{"compound": "TaIr3(100) [Pm-3m] grown on Co3O4(100) [Fd-3m]", "method": "r2SCAN+rVV10", "shortest interatomic distance across the interface [Å]": 1.88, "interface dipole potential [eV]": -0.68}
{"compound": "Ru2Si contact on CdS(000-1)", "method": "r2SCAN meta-GGA", "areal energy density of the interface [J/m2]": 1.46}
{"compound": "R-3m Ba3As2O8(0001) on I4/mcm TlInSe2(110)", "method": "r2SCAN+rVV10 with HSE06 band edges", "VBO (Ba3As2O8 − TlInSe2) [eV]": -2.60}
{"compound": "largely disordered CaRu on amorphous ZrO2 with 2 O/nm² between them", "method": "r2SCAN with HSE06 band edges", "remark": "a learned potential made the glass; doubtful", "p-type Schottky barrier [eV]": 4.33}
{"compound": "AgGaS2(101) [I-42d] grown on GeTe(11-20) [R3m]", "method": "r2SCAN+rVV10", "work of separation (WoS) [J/m2]": 0.60, "shortest interatomic distance across the interface [Å]": 2.43, "interface dipole potential [eV]": 0.14}
{"compound": "AlInP2(100) [P-4m2] [zincblende (110)]/InGaO3(11-20) [P6_3/mmc] interface", "method": "r2SCAN+rVV10 with HSE06 band edges", "VBO (AlInP2 − InGaO3) [eV]": 2.74, "CBO (AlInP2 − InGaO3) [eV]": 1.63}
{"compound": "Ti3InN(100) [Pm-3m]/SnO(001) [P4/nmm] contact", "method": "r2SCAN+rVV10 with HSE06 band edges", "remark": "this method failed a lab check: a barrier's change between two metals on one substrate", "n-type Schottky barrier [eV]": -0.25, "p-type Schottky barrier [eV]": 0.50}
{"compound": "BiScO3/AgTaO3 heterojunction, pseudomorphic on BiScO3(001)", "method": "a dielectric-dependent hybrid+SOC", "VBO (BiScO3 − AgTaO3) [eV]": 0.005, "calculated band gap Eg of BiScO3 [eV]": 3.488, "calculated band gap Eg of AgTaO3 [eV]": 3.183}
{"compound": "Co2MnSn(110) [Fm-3m] grown on ZnAl2O4(110) [Fd-3m]", "method": "r2SCAN+rVV10", "shortest interatomic distance across the interface [Å]": 1.84, "interface dipole potential [eV]": -0.52}
{"compound": "PdCoO2(0001) [R-3m] grown on WSe2(0001) [P6_3/mmc]", "method": "r2SCAN+rVV10", "shortest interatomic distance across the interface [Å]": 2.42, "interface dipole potential [eV]": 0.21}
{"compound": "AlP(110) [F-43m]/ZnGeP2(110) [I-42d] interface", "method": "r2SCAN+rVV10 with HSE06 band edges", "remark": "not checked against measurements", "VBO (AlP − ZnGeP2) [eV]": -0.69, "CBO (AlP − ZnGeP2) [eV]": -0.30}
{"compound": "VH2(111) [Fm-3m] grown on Sr2Ge(001) [Pnma]", "method": "r2SCAN+rVV10", "shortest interatomic distance across the interface [Å]": 2.38, "interface dipole potential [eV]": 2.24}
{"compound": "P-4m2 AlInP2(100) [zincblende (110)] on I-42d ZnSiAs2(110)", "method": "r2SCAN+rVV10 with dielectric-dependent hybrid r2SCAN band edges", "remark": "not checked against measurements", "VBO (AlInP2 − ZnSiAs2) [eV]": -0.56, "CBO (AlInP2 − ZnSiAs2) [eV]": 0.04}
{"compound": "TaC(100) [Fm-3m]/6H SiC(10-10) contact", "method": "r2SCAN+rVV10 with HSE06 band edges", "remark": "this method failed a lab check: a barrier's change between two metals on one substrate", "n-type Schottky barrier [eV]": 1.59, "p-type Schottky barrier [eV]": 1.32}
{"compound": "AlInN2(010) [Pmc2_1] [wurtzite (10-10)] grown on TlF(100) [Pbcm]", "method": "r2SCAN+rVV10", "work of separation (WoS) [J/m2]": 0.57, "shortest interatomic distance across the interface [Å]": 2.77, "interface dipole potential [eV]": 0.73}
{"compound": "LaAlO3(11−20) (rhombohedral perovskite structure)–Mo(110) interface", "method": "r2SCAN+rVV10", "film–substrate separation [Å]": 1.81}